Q: What does SCAN+rVV10 give for Sc2N (space group #166)?
A: The average DOS within approximately ±0.2 eV of the Fermi level is 0.744 states/eV per atom.

Q: What does HSE give for Ti2WPd (space group #123)?
A: The bulk modulus K is 186 GPa.

Task: estimate the HSE result for Mg2CdSnS4 (space group #160).
Answer: computed direct band gap 2.204 eV and orientationally averaged effective hole mass (harmonic average) 0.703 m0

Task: estimate the r²SCAN+rVV10 result for Hf2NbV5S12 (space group #1) ((001)-plane biaxial strain: +3.6%, cell clamped out of plane).
Answer: computed E_gap 0.6 eV

Q: What does PET-OMat-S (machine-learned potential) give for ZnLaScCd (space group #216)?
A: The bulk modulus K is 52 GPa.

Q: What does HISS+SOC give for BeTe (space group #136) (under uniaxial strain of -1% in the [110] direction)?
A: The computed E_gap is 2.5 eV.
Experiment gives unstrained BeTe (F-43m) a band gap of 2.8 eV (indirect).

Q: What does AM05 give for KNa2Au3P2 (space group #166) (sheared by +4.5% between the [1-100] and [0001] axes)?
A: The computed direct band gap is 0.714 eV.

Task: estimate the GGA-PBEsol result for Pt2AsTe (space group #187).
Answer: heat of formation -0.2 eV atom⁻¹

Task: estimate the GGA-PBEsol result for Lu2YAlO6 (space group R-3) (on the lattice of La2YAlO6).
Answer: computed E_gap 3.6 eV

Task: estimate the r²SCAN result for anatase-type SnO2.
Answer: mass density 6.102 g/cm^3, avg. NN distance rNN 2.058 Å, lattice parameter a 4.005 Å, c 10.23 Å and mean separation ⟨d⟩ between tin and its 6 closest neighbors 2.066 Å
As measured, SnO2 (cassiterite, P42/mnm) has a density of 7 g/cm³ (synthetic).

Task: estimate the HSE12 result for Ba3SrHf4O12 (space group #38) (+1.2% isotropic strain within the (001) plane).
Answer: computed E_gap 5.8 eV

Q: What does vdW-DF-C09 give for Zr3TiV2C6 (space group #156)?
A: The average DOS within approximately ±0.4 eV of the Fermi level is 0.355 states/eV per atom.

Q: What does PET-OMAD-S (machine-learned potential) give for Ti2Zn5Ir (space group #139)?
A: The G_VRH is 43.20 GPa, the aggregate Young's modulus Y (VRH) is 117.2 GPa, the highest phonon frequency at q = 0 for the cell used in the calculation is 292.2 cm⁻¹, the VRH Poisson's ratio is 0.357, the longitudinal wave velocity of the polycrystalline aggregate is 4.641 km/s and the S-wave velocity of the polycrystalline material is 2.191 km/s.

Q: What does r²SCAN give for NbTi3Si2Ge2 (space group #6)?
A: The V/N is 16 Å³ per atom.

Q: What does DFT-LDA give for ScZrP2 (space group #166)?
A: The heat of formation is -1.6 eV atom⁻¹.

Q: What does AM05 give for ZrPd4Pt4 (space group #8) (remark: doubtful: it includes the strain energy of another functional's geometry)?
A: The enthalpy of mixing ΔH_mix from the I4/mmm end members ZrPt8 and ZrPd8 is -19.41 meV/atom.

Task: estimate the r²SCAN result for Al4BAs3Sb2 (space group R3m).
Answer: heat of formation -0.2 eV atom⁻¹

Q: What does r²SCAN give for InAl2BP4 (space group #160)?
A: The heat of formation is -0.3 eV atom⁻¹.

Task: estimate the r²SCAN+D3(BJ)-ATM result for RbLiPdF6 (space group P312).
Answer: V/N 16 Å³ per atom

Task: estimate the DD-RSH-CAM result for Zr2Rh2AsP (space group #115).
Answer: computed E_gap 1.6 eV

Q: What does GGA-PBEsol give for AgAlTe2 (space group #31)?
A: The Debye temperature (elastic) is 181.8 K.

Task: estimate the SevenNet-l3i5 (machine-learned potential) result for ordered Cd0.5Mg0.5O (space group #123).
Answer: lowest zone-center optical phonon frequency (negative if imaginary) 129.2 cm⁻¹

Q: What does GGA-PBEsol give for ordered InSb0.6As0.4 (space group #5)?
A: The lowest zone-center optical phonon frequency (negative if imaginary) is 48.40 cm⁻¹.

Task: estimate the PET-OMat-S+D3(BJ) (machine-learned potential) result for Cd3HgSTe3 (space group #156).
Answer: V/N 32 Å³ per atom